Calculated properties

r2SCAN molecular dynamics run on (100) surface of TiN, initially bare, with 5.6 oxygen atoms added per square nanometer, recoil ejection of TiO2 from the surface, kick along the outward normal to the group TiO2 as a whole with ligands that it shared with its neighbours, which has 2 Ti-N and 2 O-Ti bonds to the surface and whose Ti lies 1.04 Å below the highest atom, 0.71 nm² cell at 0 K, one trajectory after a recoil of 16.89 eV finished: largest substrate-atom displacement u_max at the instant the emitted TiO2 gets clear = 0.31 angstrom
r2SCAN molecular dynamics run on Cl-modified a-HfO2 (O → 2 Cl, 5.0 per nm²), initially bare, recoil ejection of HfCl4 from the surface, kick along the outward normal to the group HfCl4 as a whole with ligands that it shared with its neighbours, which has 1 Hf-O, 1 Hf-Cl and 1 Cl-Hf bonds to the surface and whose Hf lies 1.94 Å below the highest atom, 1.19 nm² cell at 0 K, one trajectory after a recoil of 2.581 eV (remark: may be off, as the trajectory didn't conserve energy well; a learned potential made the glass) finished: largest substrate-atom displacement u_max at the instant the emitted HfCl4 gets clear = 0.70 angstrom